DFT results

Zn2HgMg2Se5 (I-4m2), at 1 GPa
functional: PBEsol
lowest optical-branch frequency at the BZ center (negative for an imaginary mode): 26.51 cm⁻¹

NbCo2B2 (I4/mmm)
functional: WC
volume: 9.5 A^3/atom

OsRb2O2F4 (C2/m), +1.5% shear strain between [010] and [100]
functional: PBEsol
remark: doubtful
orientationally averaged electronic relative permittivity ε_r,∞: 2.675
directionally averaged long-wavelength refractive index: 1.635

Cd4MgS2Te3 (R3m)
functional: r2SCAN
calculated E_g (direct): 0.564 eV

hexagonal zirconium(II) oxide (P-62m)
functional: r²SCAN+SOC
calculated energy gap: 0.00 eV

Zn2CsBO3Cl2 (R32)
functional: r²SCAN+D3(BJ)
orientationally averaged electronic relative permittivity ε_r,∞: 2.437
directionally averaged long-wavelength refractive index: 1.561
birefringence (n_e − n_o): 0.001

ordered ZnS0.5Se0.5 (R3m)
functional: r²SCANh+SOC
calculated E_g (direct): 2.545 eV

Sr2AuAs (Fm-3m)
functional: LDA
formation energy per atom: -0.99 eV per atom